Computed values

The band of the bend of OH bonded to Si (the lower in wavenumber of 2 such; one mode per cell) at the reacting site after the step O-HfI3* + H2S → O-HfI2(SH)* + HI (earlier: HfI4 binds at O-H and loses I as HI) on Q³ α-cristobalite SiO<sub>2</sub>(101) surface (4.9 SiOH nm⁻²) (lateral cell size 1.6 nm²) was studied in GGA-PBEsol (remark: such values missed their lab check in r2SCAN+rVV10; the product may have lower forms), where its vibrational frequency in the harmonic approximation equals 867 1/cm.